fcc Ga
functional: DFT (LDA)
remark: doubtful: it includes the strain energy of another functional's geometry
energy relative to the Cmce structure: 35.43 meV/atom

ZrHf3Si2Ge2 (Pm, No. 6)
functional: DFT-PBEsol
density: 9.933 g/cm³
mean distance to the nearest neighbour: 2.592 Å
lattice constant a: 5.285 Å
lattice constant b: 3.761 Å
lattice constant c: 7.443 Å
β of the conventional cell: 110.7 °

Al4PSbAs2 (I-4), +2.4% biaxial strain in the (001) plane
functional: DFT-PBE
calculated band gap: 0.9 eV

Hf2S2SeTe (Cm, No. 8), sheared by +2.25% between the [010] and [100] axes
functional: revTPSS
remark: doubtful: the cells may differ in a second way, such as a distortion that only some of them made, so their differences needn't come from the stated change
density of states within about 0.4 eV of the Fermi level: 0.162 states/eV per atom